Relaxed structures from a DFT study of these cases:
- tris(methylcyclopentadienyl)yttrium adsorbed on a full inhibitor layer of (dimethylamino)trimethylsilane (bound by SiMe3(NMe2) + H* → SiC3H9* + C2H7N; 2.5 per nm²) on amorphous HfO2 with 6.7 OH per nm²
- the reaction O-H* + Y(MeCp)3 → O-Y(MeCp)2* + MeCpH (Y(MeCp)3 = tris(methylcyclopentadienyl)yttrium) at a full inhibitor layer of (dimethylamino)trimethylsilane (bound by SiMe3(NMe2) + H* → SiC3H9* + C2H7N; 2.5 per nm²) on amorphous HfO2 with 6.7 OH per nm²
- the reaction O-[C3H9Si]* + Y(MeCp)3 → O-Y(MeCp)2* + [C3H9Si]MeCp (Y(MeCp)3 = tris(methylcyclopentadienyl)yttrium) at a full inhibitor layer of (dimethylamino)trimethylsilane (bound by SiMe3(NMe2) + H* → SiC3H9* + C2H7N; 2.5 per nm²) on amorphous HfO2 with 6.7 OH per nm²
- tris(methylcyclopentadienyl)yttrium adsorbed on a full inhibitor layer of (dimethylamino)trimethylsilane (bound by SiMe3(NMe2) + H* → SiC3H9* + C2H7N; 2.5 per nm²), less one molecule per cell, on amorphous HfO2 with 6.7 OH per nm²
- the reaction O-H* + Y(MeCp)3 → O-Y(MeCp)2* + MeCpH (Y(MeCp)3 = tris(methylcyclopentadienyl)yttrium) at a full inhibitor layer of (dimethylamino)trimethylsilane (bound by SiMe3(NMe2) + H* → SiC3H9* + C2H7N; 2.5 per nm²), less one molecule per cell, on amorphous HfO2 with 6.7 OH per nm²
- the reaction O-[C3H9Si]* + Y(MeCp)3 → O-Y(MeCp)2* + [C3H9Si]MeCp (Y(MeCp)3 = tris(methylcyclopentadienyl)yttrium) at a full inhibitor layer of (dimethylamino)trimethylsilane (bound by SiMe3(NMe2) + H* → SiC3H9* + C2H7N; 2.5 per nm²), less one molecule per cell, on amorphous HfO2 with 6.7 OH per nm²

They can include metastable forms and reference structures, such as a clean host or a free molecule. Learned potentials proposed many of the starting structures, and made any amorphous part.

A slab (C21H51Hf28O63Si3Y), relaxed in r2SCAN+rVV10 with the first 49 atoms held:
167
Lattice="11.0452 0 0 -0.3012 10.8186 0 0 0 32.5" pbc="T T F"
H 3.936 6.808 6
O 4.147 7.473 6.655
H 0.503 1.544 7.021
H 2.618 3.776 7.005
O 1.034 0.885 7.479
O 1.971 3.436 7.627
H 6.892 8.544 7.691
O 1.544 9.102 7.869
O 9.528 8.735 8.066
Hf 3.057 7.979 8.209
H 4.377 10.627 8.22
O 2.018 6.307 8.3
O 4.565 9.685 8.312
O 6.901 8.257 8.61
Hf -0.088 9.996 8.559
O 10.165 4.413 8.75
Hf 2.333 1.742 8.914
O 4.261 1.958 8.916
Hf 1.026 4.792 8.981
H 6.879 6.044 8.958
O 9.872 0.572 9.287
O 6.962 5.309 9.578
O 7.571 2.533 9.751
Hf 8.725 8.243 9.782
O 1.72 0.124 9.932
Hf 5.617 9.168 10.042
O 1.548 3.061 10.13
Hf 8.717 4.309 10.109
O 3.958 7.954 10.117
Hf 5.618 2.347 10.356
O 9.403 6.454 10.389
O 10.53 9.066 10.431
O 5.564 0.263 10.567
Hf 8.797 1.012 10.78
O 7.66 9.826 10.836
O 0.983 5.385 10.872
O 5.046 4.194 10.951
O 6.887 7.56 10.973
O 9.74 2.813 11.216
Hf 6.206 5.764 11.69
O 1.466 8.172 11.661
Hf 0.733 10.249 11.7
Hf -0.152 6.857 11.828
Hf 0.517 3.438 11.92
O 7.726 4.499 11.956
O 4.279 2.079 12.061
O 6.846 1.814 12.203
Hf 3.387 7.977 12.179
O 5.192 9.052 12.168
O 9.972 0.18 12.245
O 0.995 1.511 12.364
O 4.139 6.123 12.375
Hf 5.202 0.321 12.635
O 10.311 5.046 12.64
O 2.781 10.176 12.564
Hf 4.028 3.933 12.771
O 9.381 8.106 12.757
Hf 7.355 8.696 12.767
O 2.064 4.063 13.219
O 5.791 4.346 13.539
O 6.722 6.892 13.462
O 6.655 10.463 13.545
Hf 7.455 3.181 13.612
O 0.429 9.906 13.727
O 0.368 6.935 13.938
Hf 10.72 1.043 13.981
O 8.8 1.707 14.278
O -0.086 3.13 14.282
O 3.024 8.129 14.279
O 4.393 0.312 14.478
Hf 10.315 5.172 14.616
Hf 10.067 8.587 14.709
Hf 2.275 10.158 14.705
O 3.852 3.053 14.809
O 8.339 4.665 14.821
O 7.931 8.764 14.823
O 1.544 1.183 15.045
O 6.459 1.973 15
Hf 1.859 3.195 15.138
H 5.51 4.845 15.147
Hf 7.842 0.158 15.209
Hf 7.348 6.576 15.375
O 9.579 10.533 15.376
Hf 1.897 7.033 15.514
O 9.461 6.824 15.598
O 1.057 5.069 15.687
O 5.656 5.401 15.94
O 0.962 8.705 15.911
Hf 4.8 1.626 15.999
O 3.207 10.807 16.605
O 6.552 0.26 16.871
O 6.691 7.615 16.898
O 3.083 6.576 17.039
H 8.908 2.031 17.129
O 2.657 3.046 17.121
H 0.08 0.99 17.268
H 8.064 4.602 17.354
H 6.188 7.095 17.543
H 2.86 10.646 17.485
O 5.207 2.967 17.582
H 9.113 9.831 17.649
H 6.148 3.117 17.735
Hf 4.173 4.928 17.71
H 1.061 10.728 17.705
H 10.765 3.535 17.799
H 4.436 9.179 17.816
H 8.644 6.192 17.903
C 0.848 0.81 18.022
H -0.173 6.252 17.982
H 0.092 8.895 18.034
C 8.469 1.877 18.124
C 8.421 5.17 18.218
H 7.83 8.779 18.245
Si 7.428 0.333 18.309
Si 1.774 2.395 18.41
H 7.931 2.789 18.372
C 8.318 9.741 18.392
H 9.354 4.73 18.551
C 0.386 3.569 18.665
O 5.765 5.577 18.66
H 9.303 1.822 18.826
H 0.789 4.569 18.758
H 0.316 0.562 18.949
C 0 6.844 18.867
C 0.129 8.249 18.894
C 4.233 9.063 18.871
O 3.168 5.192 19.301
H 2.558 10.494 19.33
Y 2.495 7.217 19.42
H 8.811 9.755 19.369
H 10.834 3.334 19.547
Si 7.122 5.319 19.539
H 5.736 7.562 19.451
H 3.769 1.692 19.739
C 4.928 8.2 19.732
C 3.27 9.75 19.654
H 5.586 1.055 19.844
C 6.495 0.462 19.904
C 2.827 2.205 19.928
H 6.298 3.033 20.131
C 0.114 6.377 20.199
H 7.923 7.614 20.19
C 0.296 8.644 20.235
H 3.048 3.191 20.336
H 5.934 10.3 20.296
H 0.045 5.357 20.541
H 7.164 0.952 20.617
C 6.846 3.83 20.629
H 0.41 9.659 20.582
H 2.285 1.619 20.676
C 7.644 6.688 20.694
H 7.781 3.414 21.013
C 4.387 8.326 21.028
C 3.377 9.315 20.995
C 0.301 7.492 21.05
H 8.542 6.329 21.208
H 6.244 4.142 21.487
H 6.893 6.912 21.452
H 4.73 7.817 21.919
H 1.731 10.292 22.011
C 2.742 9.931 22.199
C 0.38 7.44 22.546
H 3.332 10.793 22.527
H 1.316 7.004 22.909
H 10.614 6.83 22.951
H 0.293 8.436 22.978
H 2.7 9.23 23.034

A slab (C24H51Hf28O63Si2Y), relaxed in r2SCAN+rVV10 with the first 49 atoms held:
169
Lattice="11.0452 0 0 -0.3012 10.8186 0 0 0 32.5" pbc="T T F"
H 3.936 6.808 6
O 4.147 7.473 6.655
H 0.503 1.544 7.021
H 2.618 3.776 7.005
O 1.034 0.885 7.479
O 1.971 3.436 7.627
H 6.892 8.544 7.691
O 1.544 9.102 7.869
O 9.528 8.735 8.066
Hf 3.057 7.979 8.209
H 4.377 10.627 8.22
O 2.018 6.307 8.3
O 4.565 9.685 8.312
O 6.901 8.257 8.61
Hf -0.088 9.996 8.559
O 10.165 4.413 8.75
Hf 2.333 1.742 8.914
O 4.261 1.958 8.916
Hf 1.026 4.792 8.981
H 6.879 6.044 8.958
O 9.872 0.572 9.287
O 6.962 5.309 9.578
O 7.571 2.533 9.751
Hf 8.725 8.243 9.782
O 1.72 0.124 9.932
Hf 5.617 9.168 10.042
O 1.548 3.061 10.13
Hf 8.717 4.309 10.109
O 3.958 7.954 10.117
Hf 5.618 2.347 10.356
O 9.403 6.454 10.389
O 10.53 9.066 10.431
O 5.564 0.263 10.567
Hf 8.797 1.012 10.78
O 7.66 9.826 10.836
O 0.983 5.385 10.872
O 5.046 4.194 10.951
O 6.887 7.56 10.973
O 9.74 2.813 11.216
Hf 6.206 5.764 11.69
O 1.466 8.172 11.661
Hf 0.733 10.249 11.7
Hf -0.152 6.857 11.828
Hf 0.517 3.438 11.92
O 7.726 4.499 11.956
O 4.279 2.079 12.061
O 6.846 1.814 12.203
Hf 3.387 7.977 12.179
O 5.192 9.052 12.168
O 9.973 0.184 12.259
O 1.004 1.497 12.357
O 4.18 6.128 12.356
Hf 5.167 0.303 12.632
O 10.286 5.044 12.6
O 2.781 10.191 12.555
Hf 4.04 3.95 12.821
O 9.405 8.106 12.799
Hf 7.377 8.687 12.752
O 2.065 4.03 13.148
O 6.753 6.89 13.474
O 6.713 10.465 13.482
Hf 7.482 3.156 13.588
O 5.807 4.323 13.615
O 0.447 9.915 13.731
O 0.386 6.879 13.921
Hf 10.783 1.074 13.994
O -0.053 3.164 14.213
O 2.993 8.116 14.245
O 8.857 1.75 14.297
O 4.471 0.045 14.528
Hf 10.243 5.155 14.587
Hf 10.143 8.616 14.743
O 3.853 2.779 14.764
O 8.299 4.703 14.848
Hf 2.249 10.093 14.752
O 7.926 8.762 14.868
O 6.527 1.892 14.998
H 5.733 4.951 14.968
Hf 7.882 0.152 15.15
O 1.547 1.238 15.097
Hf 1.883 3.354 15.102
O 3.202 5.225 15.159
Hf 7.469 6.681 15.399
Hf 1.907 6.824 15.375
O 9.611 10.534 15.38
O 9.499 6.848 15.629
O 0.758 5.032 15.838
Hf 4.828 1.472 15.918
O 5.837 5.412 15.88
O 0.974 8.648 15.877
O 3.398 0.012 16.701
O 6.443 0.057 16.678
Hf 4.188 4.913 16.954
O 2.631 3.422 17.147
H 5.954 10.037 17.118
O 2.954 6.686 17.186
O 6.918 7.405 17.168
O 5.21 3.009 17.34
H 2.766 0.216 17.396
H 10.826 2.256 17.527
H 6.124 3.144 17.611
H 7.517 7.98 17.661
H 10.027 9.012 17.69
H 0.795 0.864 17.842
H 9.178 0.608 17.865
H 2.906 7.202 17.998
C 0.502 1.838 18.24
H 1.581 9.457 18.277
C 9.274 9.305 18.407
H 0.422 5.015 18.486
C 8.687 10.589 18.521
Si 1.876 3.06 18.584
O 4.594 5.33 18.83
H 0.183 7.349 19.012
H 5.415 8.301 19.024
H 10.985 1.703 19.174
H 6.194 0.706 19.341
H 3.607 1.45 19.346
C 1.079 4.597 19.254
C 1.432 9.152 19.304
H 1.818 5.357 19.512
H 7.446 5.837 19.539
C 8.764 8.516 19.462
H 7.502 1.844 19.64
C 7.791 10.594 19.613
C 3.147 2.357 19.747
H 9 7.482 19.661
C 0.708 8.008 19.685
H 3.774 8.157 19.694
C 7.113 0.86 19.917
H 3.944 3.09 19.886
C 4.833 7.961 19.883
H 0.48 4.397 20.146
Si 5.089 6.137 20.161
C 7.87 9.317 20.215
C 6.878 5.678 20.458
C 1.951 9.748 20.485
H 2.6 10.608 20.537
Y 10.39 10.178 20.634
H 2.713 2.121 20.722
H 6.953 4.621 20.732
H 5.098 8.565 20.754
H 6.832 0.893 20.97
C 0.733 7.898 21.097
H 7.289 8.981 21.06
H 7.342 6.261 21.259
H 0.324 2.563 21.369
H 10.295 6.368 21.406
H 3.016 5.903 21.496
H 8.77 1.956 21.603
C 4.063 5.625 21.64
C 1.537 8.963 21.577
H 4.107 4.55 21.83
C 10.962 1.72 21.908
C 0.092 6.828 21.926
C 9.587 1.4 22.035
H 0.799 6.028 22.165
H 4.412 6.136 22.543
H 1.777 9.14 22.615
C 0.653 0.796 22.673
H 1.727 0.774 22.78
H 7.053 10.663 22.766
C 9.468 0.267 22.869
H 10.772 7.221 22.878
C 10.482 10.703 23.243
C 7.908 10.493 23.42
H 8.002 9.416 23.577
H 10.726 9.884 23.906
H 7.971 0.122 24.389

A slab (C24H51Hf28O63Si2Y), relaxed in r2SCAN+rVV10 with the first 49 atoms held:
169
Lattice="11.0452 0 0 -0.3012 10.8186 0 0 0 32.5" pbc="T T F"
H 3.936 6.808 6
O 4.147 7.473 6.655
H 0.503 1.544 7.021
H 2.618 3.776 7.005
O 1.034 0.885 7.479
O 1.971 3.436 7.627
H 6.892 8.544 7.691
O 1.544 9.102 7.869
O 9.528 8.735 8.066
Hf 3.057 7.979 8.209
H 4.377 10.627 8.22
O 2.018 6.307 8.3
O 4.565 9.685 8.312
O 6.901 8.257 8.61
Hf -0.088 9.996 8.559
O 10.165 4.413 8.75
Hf 2.333 1.742 8.914
O 4.261 1.958 8.916
Hf 1.026 4.792 8.981
H 6.879 6.044 8.958
O 9.872 0.572 9.287
O 6.962 5.309 9.578
O 7.571 2.533 9.751
Hf 8.725 8.243 9.782
O 1.72 0.124 9.932
Hf 5.617 9.168 10.042
O 1.548 3.061 10.13
Hf 8.717 4.309 10.109
O 3.958 7.954 10.117
Hf 5.618 2.347 10.356
O 9.403 6.454 10.389
O 10.53 9.066 10.431
O 5.564 0.263 10.567
Hf 8.797 1.012 10.78
O 7.66 9.826 10.836
O 0.983 5.385 10.872
O 5.046 4.194 10.951
O 6.887 7.56 10.973
O 9.74 2.813 11.216
Hf 6.206 5.764 11.69
O 1.466 8.172 11.661
Hf 0.733 10.249 11.7
Hf -0.152 6.857 11.828
Hf 0.517 3.438 11.92
O 7.726 4.499 11.956
O 4.279 2.079 12.061
O 6.846 1.814 12.203
Hf 3.387 7.977 12.179
O 5.192 9.052 12.168
O 9.952 0.165 12.267
O 0.981 1.475 12.339
O 4.176 6.111 12.335
O 2.793 10.169 12.54
Hf 5.159 0.302 12.629
O 10.292 5.037 12.586
Hf 7.382 8.7 12.747
Hf 4.035 4 12.776
O 9.398 8.088 12.786
O 2.095 3.869 13.156
O 6.738 6.883 13.476
O 6.684 10.458 13.502
Hf 7.474 3.121 13.621
O 5.774 4.247 13.634
O 0.449 9.9 13.731
O 0.375 6.883 13.911
Hf 10.79 1.063 13.991
O -0.07 3.155 14.216
O 3.012 8.11 14.235
O 8.862 1.726 14.273
O 4.399 0.194 14.501
Hf 10.212 5.157 14.565
Hf 10.151 8.59 14.75
O 8.271 4.694 14.811
O 7.95 8.764 14.833
Hf 2.251 10.083 14.755
H 5.791 4.855 14.991
O 3.199 5.181 15.027
O 1.579 1.226 15.067
O 6.57 1.863 15.112
Hf 7.92 0.125 15.153
Hf 1.863 3.333 15.152
O 3.902 2.857 15.309
Hf 7.402 6.694 15.382
Hf 1.938 6.793 15.363
O 9.638 10.52 15.397
O 9.443 6.832 15.623
O 0.747 5.061 15.771
O 5.872 5.299 15.908
O 0.978 8.599 15.873
Hf 4.931 1.299 16.09
O 3.177 10.596 16.679
O 6.252 10.692 16.713
Hf 4.156 4.632 16.831
O 6.567 7.729 16.893
H 6.177 9.756 16.994
H 10.341 2.687 17.065
O 3.041 6.524 17.125
O 2.302 3.638 17.255
H 5.957 7.267 17.479
H 2.83 10.337 17.541
H 0.386 1.406 17.602
O 4.974 2.725 17.63
C 10.946 2.334 17.911
H 10.395 5.338 18.036
H 3.143 6.999 17.956
H 9.884 10.457 17.97
H 7.563 4.12 18.129
H 1.208 8.932 18.129
H 10.295 7.83 18.198
Si 1.133 3.641 18.427
H 7.926 5.834 18.397
H 0.883 6.099 18.418
H 5.277 2.746 18.541
O 4.805 5.271 18.622
H 10.244 2.107 18.716
C 0.234 5.259 18.667
C 9.468 9.822 18.739
C 9.682 8.433 18.849
C 7.624 4.906 18.891
H 2.091 0.526 19.142
H 7.882 1.182 19.054
C 1.631 9.122 19.106
H 8.421 4.633 19.588
Si 5.969 5.091 19.746
H -0.078 5.373 19.71
C 1.919 10.397 19.651
C 8.557 10.218 19.762
H 2.75 2.471 19.922
C 8.261 0.756 19.988
C 2 3.254 20.033
H 1.822 7.089 20.01
C 8.941 7.965 19.958
C 1.941 8.16 20.094
H 5.911 2.595 20.29
H 8.879 6.941 20.297
H 8.967 1.483 20.406
H 2.518 4.154 20.379
H 5.954 7.487 20.355
C 8.225 9.061 20.49
H 7.425 0.687 20.687
H 1.297 2.953 20.815
C 5.72 3.547 20.798
C 5.881 6.547 20.906
C 2.483 10.222 20.948
Y -0.204 9.468 21.009
H 4.717 3.5 21.228
C 2.475 8.844 21.216
H 4.279 0.899 21.274
H 7.545 9.028 21.327
H 4.918 6.539 21.425
H 6.433 3.581 21.628
H 6.671 6.538 21.661
C 3.429 0.452 21.797
H 2.757 1.272 22.059
H 2.836 8.385 22.126
H 10.34 2.104 22.468
H 3.811 0.02 22.722
H 8.388 10.652 22.903
H 0.939 1.992 23.118
C 9.36 10.23 23.112
C 10.858 0.158 23.258
C 10.956 1.652 23.252
H 8.951 8.048 23.254
C 9.657 8.865 23.299
C 0.544 10.057 23.548
C -0.001 8.755 23.557
H 1.576 10.313 23.728
H 0.538 7.841 23.763
H 10.604 2.066 24.202

A slab (C24H51Hf28O63Si2Y), relaxed in r2SCAN+rVV10 with the first 49 atoms held:
169
Lattice="11.0452 0 0 -0.3012 10.8186 0 0 0 32.5" pbc="T T F"
H 3.936 6.808 6
O 4.147 7.473 6.655
H 0.503 1.544 7.021
H 2.618 3.776 7.005
O 1.034 0.885 7.479
O 1.971 3.436 7.627
H 6.892 8.544 7.691
O 1.544 9.102 7.869
O 9.528 8.735 8.066
Hf 3.057 7.979 8.209
H 4.377 10.627 8.22
O 2.018 6.307 8.3
O 4.565 9.685 8.312
O 6.901 8.257 8.61
Hf -0.088 9.996 8.559
O 10.165 4.413 8.75
Hf 2.333 1.742 8.914
O 4.261 1.958 8.916
Hf 1.026 4.792 8.981
H 6.879 6.044 8.958
O 9.872 0.572 9.287
O 6.962 5.309 9.578
O 7.571 2.533 9.751
Hf 8.725 8.243 9.782
O 1.72 0.124 9.932
Hf 5.617 9.168 10.042
O 1.548 3.061 10.13
Hf 8.717 4.309 10.109
O 3.958 7.954 10.117
Hf 5.618 2.347 10.356
O 9.403 6.454 10.389
O 10.53 9.066 10.431
O 5.564 0.263 10.567
Hf 8.797 1.012 10.78
O 7.66 9.826 10.836
O 0.983 5.385 10.872
O 5.046 4.194 10.951
O 6.887 7.56 10.973
O 9.74 2.813 11.216
Hf 6.206 5.764 11.69
O 1.466 8.172 11.661
Hf 0.733 10.249 11.7
Hf -0.152 6.857 11.828
Hf 0.517 3.438 11.92
O 7.726 4.499 11.956
O 4.279 2.079 12.061
O 6.846 1.814 12.203
Hf 3.387 7.977 12.179
O 5.192 9.052 12.168
O 9.973 0.183 12.258
O 1.004 1.497 12.355
O 4.179 6.128 12.351
Hf 5.169 0.303 12.634
O 10.285 5.046 12.602
O 2.781 10.191 12.558
Hf 4.041 3.95 12.819
O 9.407 8.107 12.802
Hf 7.379 8.685 12.751
O 2.066 4.033 13.144
O 6.755 6.889 13.477
O 6.717 10.465 13.477
Hf 7.481 3.158 13.588
O 5.807 4.325 13.617
O 0.445 9.913 13.732
O 0.388 6.879 13.925
Hf 10.782 1.074 13.993
O -0.053 3.164 14.209
O 2.993 8.112 14.246
O 8.856 1.753 14.296
O 4.482 0.028 14.534
Hf 10.242 5.156 14.589
Hf 10.142 8.617 14.749
Hf 2.25 10.089 14.748
O 3.851 2.771 14.751
O 8.297 4.703 14.852
O 7.925 8.764 14.868
O 6.522 1.889 14.99
H 5.73 4.958 14.972
Hf 7.882 0.155 15.145
O 1.545 1.236 15.091
Hf 1.882 3.353 15.094
O 3.199 5.22 15.162
Hf 7.468 6.687 15.405
Hf 1.907 6.825 15.38
O 9.609 10.537 15.381
O 9.496 6.848 15.629
O 0.758 5.03 15.841
Hf 4.822 1.471 15.914
O 5.833 5.42 15.882
O 0.978 8.648 15.879
O 3.366 0.034 16.7
O 6.46 0.068 16.688
Hf 4.185 4.907 16.955
O 2.644 3.4 17.132
H 5.991 10.045 17.132
O 2.966 6.688 17.191
O 6.911 7.415 17.173
H 2.664 0.325 17.29
O 5.242 3.02 17.315
H 10.77 2.347 17.451
H 6.176 3.176 17.49
H 0.689 0.905 17.699
H 7.536 7.939 17.69
H 10.339 9.066 17.686
H 9.132 0.454 18.005
H 2.948 7.184 18.016
C 0.431 1.87 18.142
C 9.526 9.189 18.39
Si 1.85 3.019 18.544
H 0.495 5.048 18.509
C 8.745 10.36 18.578
H 1.99 9.69 18.682
O 4.546 5.289 18.848
H 10.913 1.695 19.068
H 0.663 7.423 19.052
H 3.413 1.241 19.325
C 1.105 4.556 19.272
C 9.086 8.239 19.338
H 7.478 5.819 19.377
H 9.454 7.23 19.45
H 5.327 8.185 19.426
H 7.126 1.221 19.556
H 1.865 5.262 19.608
C 1.704 9.288 19.644
C 7.811 10.135 19.611
H 5.738 10.659 19.608
C 3.092 2.224 19.679
H 3.977 2.861 19.725
C 1.037 8.06 19.838
C 6.99 0.228 19.988
H 0.46 4.319 20.122
C 8.058 8.834 20.112
Si 5.175 5.866 20.239
H 7.101 4.328 20.262
C 6.991 5.417 20.268
C 4.868 7.702 20.292
H 3.791 7.89 20.264
H 2.698 2.11 20.691
Y 10.404 10.018 20.722
H 7.495 8.342 20.891
C 2.004 9.826 20.921
H 8.891 1.9 21.034
H 6.872 0.337 21.067
H 2.551 10.734 21.12
H 7.514 5.794 21.151
C 0.878 7.845 21.229
H 5.246 8.182 21.198
H 10.455 6.263 21.329
H 0.466 2.366 21.419
C 9.541 1.36 21.707
C 4.322 5.078 21.708
H 3.242 5.239 21.666
H 4.499 4.002 21.765
C 10.922 1.6 21.905
C 0.235 6.677 21.911
C 1.5 8.937 21.888
H 0.95 5.865 22.069
C 9.167 0.304 22.564
H 4.682 5.523 22.64
H 7.876 10.705 22.678
C 0.339 0.711 22.897
H -0.15 6.957 22.894
H 1.577 9.051 22.959
H 1.351 0.651 23.269
C 10.007 10.71 23.301
H 9.296 8.889 24.209
C 10.013 9.691 24.397
H -0.048 9.239 24.53
H 9.738 10.147 25.352

A slab (C6H30Hf28O63Si2), relaxed in r2SCAN+rVV10 with the first 49 atoms held:
129
Lattice="11.0452 0 0 -0.3012 10.8186 0 0 0 30" pbc="T T F"
H 3.936 6.808 6
O 4.147 7.473 6.655
H 0.503 1.544 7.021
H 2.618 3.776 7.005
O 1.034 0.885 7.479
O 1.971 3.436 7.627
H 6.892 8.544 7.691
O 1.544 9.102 7.87
O 9.528 8.735 8.066
Hf 3.057 7.979 8.209
H 4.377 10.627 8.22
O 2.018 6.307 8.3
O 4.565 9.685 8.312
O 6.901 8.257 8.61
Hf -0.088 9.996 8.559
O 10.165 4.413 8.75
Hf 2.333 1.742 8.914
O 4.261 1.958 8.916
Hf 1.026 4.792 8.981
H 6.879 6.044 8.958
O 9.872 0.572 9.287
O 6.962 5.309 9.578
O 7.571 2.533 9.751
Hf 8.725 8.243 9.782
O 1.72 0.124 9.932
Hf 5.617 9.168 10.042
O 1.548 3.061 10.13
Hf 8.717 4.309 10.109
O 3.958 7.954 10.117
Hf 5.618 2.347 10.356
O 9.403 6.454 10.389
O 10.53 9.066 10.431
O 5.564 0.263 10.567
Hf 8.797 1.012 10.78
O 7.66 9.826 10.836
O 0.983 5.385 10.872
O 5.046 4.194 10.951
O 6.887 7.56 10.973
O 9.74 2.813 11.216
Hf 6.206 5.764 11.69
O 1.466 8.172 11.661
Hf 0.733 10.249 11.7
Hf -0.152 6.857 11.828
Hf 0.517 3.438 11.92
O 7.726 4.499 11.956
O 4.279 2.079 12.061
O 6.846 1.814 12.203
Hf 3.387 7.977 12.179
O 5.192 9.052 12.168
O 9.968 0.179 12.262
O 0.997 1.493 12.351
O 4.181 6.123 12.352
Hf 5.162 0.299 12.63
O 10.286 5.042 12.596
O 2.785 10.19 12.553
Hf 7.382 8.69 12.748
Hf 4.044 3.955 12.825
O 9.405 8.105 12.796
O 2.074 4.004 13.149
O 6.753 6.889 13.474
O 6.712 10.467 13.473
Hf 7.481 3.154 13.589
O 5.807 4.317 13.625
O 0.444 9.914 13.73
O 0.385 6.88 13.914
Hf 10.789 1.072 13.994
O -0.053 3.163 14.213
O 3.002 8.11 14.238
O 8.862 1.752 14.28
O 4.481 0.04 14.533
Hf 10.24 5.158 14.58
Hf 10.15 8.614 14.745
O 3.87 2.785 14.85
O 8.294 4.706 14.839
Hf 2.25 10.084 14.754
O 7.926 8.765 14.859
O 6.537 1.887 15.018
H 5.736 4.944 14.992
Hf 7.892 0.16 15.132
O 1.562 1.231 15.077
Hf 1.877 3.349 15.114
O 3.206 5.214 15.142
Hf 7.458 6.672 15.385
Hf 1.913 6.817 15.368
O 9.61 10.531 15.394
O 9.486 6.849 15.619
O 0.756 5.049 15.819
Hf 4.849 1.437 15.944
O 5.838 5.401 15.904
O 0.983 8.638 15.862
O 6.504 0.02 16.707
O 3.101 10.771 16.692
Hf 4.168 4.856 16.95
H 5.963 9.964 17.04
O 6.91 7.48 17.145
H 10.498 2.784 17.245
O 2.523 3.478 17.17
O 2.975 6.656 17.175
H 2.78 0.058 17.417
H 0.333 1.264 17.44
O 5.114 2.936 17.419
H 7.52 8.109 17.54
C 0.073 2.203 17.936
H 5.882 3.031 17.987
H 3.015 7.198 17.966
Si 1.564 3.178 18.501
H 0.488 5.393 18.511
H 10.49 1.963 18.799
O 4.678 5.342 18.788
H 4.991 8.359 18.775
C 1.018 4.791 19.252
H 2.895 1.233 19.358
H 7.492 6.374 19.351
H 1.875 5.365 19.61
C 2.579 2.211 19.731
C 4.634 8.04 19.758
H 3.547 8.172 19.801
H 3.483 2.774 19.978
H 0.351 4.619 20.101
Si 5.139 6.257 20.061
C 6.984 6.123 20.285
H 5.059 8.713 20.507
H 7.268 5.105 20.565
H 2.021 2.047 20.657
H 7.348 6.791 21.07
H 3.204 5.724 21.55
C 4.291 5.633 21.609
H 4.526 4.581 21.786
H 4.621 6.195 22.487
